First-principles data

r2SCAN run on C2Ca-III finished: E_form = -0.14 eV/atom; vs expt.: C2Ca (α): formation enthalpy = -62.8 kJ/mol (298 K)